Calculated properties

Within optB88-vdW//rev-vdW-DF2, the reaction Ni(iPr-dad)2(g) + 12 NH3(g) → Ni(s) + 16 HCN(g) + 26 H2(g) (iPr-dad: 1,4-diisopropyl-1,4-diazabutadiene) (remark: this method missed its lab check, putting depositions too far uphill) is found to have a ΔE_el for the reaction of 34.14 eV, a ΔG at 200 °C with each gas at 1 bar of 8.80 eV, a ΔG at 300 °C with each gas at 1 bar of 4.83 eV and a ΔG at 400 °C with each gas at 1 bar of 0.79 eV.
the reaction 1/3 ScSi(s) + SiH3Cl(g) → 1/3 ScCl3(s) + 4/3 Si(s) + 3/2 H2(g) was studied in rev-vdW-DF2 (remark: not checked against measurements), where its ΔE_el for the reaction equals -1.14 eV, its ΔG at 200 °C with each gas at 1 bar equals -1.25 eV, its ΔG at 300 °C with each gas at 1 bar equals -1.26 eV and its ΔG at 400 °C with each gas at 1 bar equals -1.28 eV.
Within rev-vdW-DF2, the reaction Al(CH3CH(CH2)CH3)3(g) + 1/4 [CuCl]4(g) → Cu(s) + Al(CH3CH(CH2)CH3)2Cl(g) + CH3C(CH2)CH3(g) + 1/2 H2(g) (remark: this method missed its lab check, putting depositions too far uphill) is found to have a ΔE_el for the reaction of -0.64 eV, a ΔG at 200 °C with each gas at 1 bar of -1.65 eV, a ΔG at 300 °C with each gas at 1 bar of -1.83 eV and a ΔG at 400 °C with each gas at 1 bar of -2.02 eV.
the reaction HfCpCl3(g) + SiH3N(CH3)2(g) → HfSi(s) + CpH(g) + CH3NCH2(g) + 3 HCl(g) was studied in optB88-vdW//rev-vdW-DF2 (remark: this method missed its lab check, putting depositions too far uphill), where its ΔE_el for the reaction equals 5.62 eV, its ΔG at 200 °C with each gas at 1 bar equals 3.58 eV, its ΔG at 300 °C with each gas at 1 bar equals 3.19 eV and its ΔG at 400 °C with each gas at 1 bar equals 2.81 eV.
the reaction ZrCpCl3(g) + 35/2 Al(CH3)3(g) → ZrAl3(s) + 23/2 AlCp(g) + 3 AlCl(g) + 105/2 H2(g) was studied in rev-vdW-DF2 (remark: this method missed its lab check, putting depositions too far uphill), where its ΔE_el for the reaction equals 40.94 eV, its ΔG at 200 °C with each gas at 1 bar equals 11.01 eV, its ΔG at 300 °C with each gas at 1 bar equals 6.49 eV and its ΔG at 400 °C with each gas at 1 bar equals 1.92 eV.
Within RPBE//rev-vdW-DF2, the reaction 4/5 Ti5Si3(s) + TiCl4(g) → 3/5 Ti5Si4(s) + 2 TiCl2(s) (remark: this method missed its lab check, putting depositions too far uphill) is found to have a ΔE_el for the reaction of 0.61 eV, a ΔG at 200 °C with each gas at 1 bar of 1.83 eV, a ΔG at 300 °C with each gas at 1 bar of 2.06 eV and a ΔG at 400 °C with each gas at 1 bar of 2.30 eV.
Within rev-vdW-DF2, the reaction Ti(N(CH3)2)4(g) + 4 SiH2I2(g) → TiSi2(s) + 2 SiI4(g) + 2 HN(CH3)2(g) + 2 CH3NCH2(g) + 4 H2(g) (remark: this method missed its lab check, putting depositions too far uphill) is found to have a ΔE_el for the reaction of 2.12 eV, a ΔG at 200 °C with each gas at 1 bar of -0.85 eV, a ΔG at 300 °C with each gas at 1 bar of -1.42 eV and a ΔG at 400 °C with each gas at 1 bar of -1.99 eV.
Within RPBE//rev-vdW-DF2, the reaction Co(iPr-amd)2(g) + 2 SiH2Cl2(g) → CoSi2(s) + 2 CH3CH(CH3)NCCH2(g) + 2 CH3CN(g) + C2H4(g) + 3 H2(g) + 4 HCl(g) (iPr-amd: N,N'-diisopropylacetamidinate) (remark: this method missed its lab check, putting depositions too far uphill) is found to have a ΔE_el for the reaction of 6.11 eV, a ΔG at 200 °C with each gas at 1 bar of -1.40 eV, a ΔG at 300 °C with each gas at 1 bar of -2.73 eV and a ΔG at 400 °C with each gas at 1 bar of -4.07 eV.